compound; theory; remark; valence-band offset (film minus the substrate) [eV]; conduction-band offset (film minus the substrate) [eV]
cubic CaS (100) on rhombohedral KHoS₂ (0001); r²SCAN+rVV10 with HSE06 band edges; 4f levels left out; -2.74; -2.52